Calculated properties

When In<sub>2</sub>C<sub>3</sub>P<sub>6</sub> (Cmmm) is calculated with SevenNet-0 (machine-learned potential) (remark: doubtful: it relaxed to a cell whose proportions differ from the given one's by over 8%; without LO-TO splitting), the top zone-centre optical mode is 1353 1/cm.

We ran PET-OMat-S (machine-learned potential) on Au<sub>7</sub>Si<sub>2</sub> (P-3m1) (remark: without LO-TO splitting) and found that its top zone-centre optical mode is 218 1/cm.

We ran GGA-PBEsol on CaZrSO6 (P312) (remark: without LO-TO splitting) and found that its top zone-centre optical mode is 736 1/cm.

When Ca<sub>2</sub>NiO<sub>3</sub>F (P4/nmm) is calculated with PET-OMat-S (machine-learned potential) (remark: without LO-TO splitting), the top zone-centre optical mode is 635 1/cm.